Simulation summary

CdCl2-type CoCl₂ (space group R3̄m), [112̄0] axis strained uniaxially by -0.8% | LDA (VWN) | largest single-site spin moment (m_max): 2.483 Bohr magnetons; vs expt.: unstrained CoCl2 (rhombohedral, R-3m): ordered moment = 3.1 μB (for Co, neutron diffraction)
monoclinic Mg₂Fe₂AuGa₇ (space group C2/c) | PBE | largest single-site spin moment (m_max): 0.000 Bohr magnetons